DFT results

Within HISS, interstitial H near the interface of amorphous HfO2 on amorphous Al2O3 (1.1 Å into the amorphous Al2O3 from interface 1, bonded to 1 O at charge +1, bonded to 1 Al + 1 Hf at charge -1) (remark: one site in one model; its depth differs with its charge; the same calculation in HSE06 missed its lab check) is found to have a +1/-1 CTL referenced to the VBM of amorphous HfO2 of 4.42 eV.